First-principles data

| Compound | Space group | System | Theory | Result |
|---|---|---|---|---|
| AlHf2Si2 | Immm | (010) surface | r2SCAN | E_vac − EF 4.37 eV |
| Sn2AuLi2 | I41/amd | - | r2SCAN | V/N 21.4 A^3/atom |
| beta-Li3TaO4 | C2/c | - | r2SCAN | maximum directional lattice thermal conductivity at 300 K from the Boltzmann transport equation with r2SCAN 3.09 W/m-K |
| CoNi2CsO6 | Cmcm | - | r²SCAN+U | bulk modulus B 73 GPa |
| Al2GeV2O10 | Cmcm | - | r²SCAN+U | bulk modulus B 120 GPa |
| ScSiSe3 | R-3 | - | r²SCAN+rVV10 | V/N 24.3 A^3/atom |
| NbYN2 | R3m | - | HSE06 | computed direct band gap 1.02 eV |
| Rh2Co | Cm | - | r2SCAN | theoretical density 11.24 g/cm3; energy relative to competing phases 40 meV per atom; cohesive energy Ec 5.18 eV per atom; DOS(EF) 1.05 per eV per atom |